{"compound": "a-InGaZnO₄ (low density, 5.24 g/cc)", "system": "O atom (bonded to 2 In and 2 Zn; 3.77 Å from the defect) at interstitial H (charge -1; as a hydroxyl; nearest metals Ga at 2.4 Å, Zn at 2.5 Å, Ga at 3.1 Å, Ga at 3.6 Å and Zn at 3.6 Å)", "method": "DFT (r2SCAN)", "remark": "such values missed their lab check; a learned potential made the glass; it may ionize in a larger cell; metals trap two of the electrons, and in HSE06 such forms are almost never as stable as charge +1; includes a lasting rearrangement of the glass; the sign means little, as η is near 1", "¹⁷O NMR quadrupolar coupling parameter C_Q [MHz]": 2.39, "electric field gradient asymmetry parameter": 0.92}